DFT results

Formula; Space group; Theory; Overall share of the valence edge's spins on one axis in HSE06 [%]; Valley splitting of the valence edge in HSE06 [meV]; Share of Rashba's pattern in the valence edge's spins in HSE06 [%]
AuGaSe2; Cc; HSE06 with spin-orbit coupling; 65; 0.000; 91